Computed values

With PBEsol, we obtain for lattice diffusion of S in fcc Cu (remark: the same calculation in r2SCAN missed its lab check) a migration barrier of the pair of substitutional S and a vacancy on Cu sites of 0.74 eV.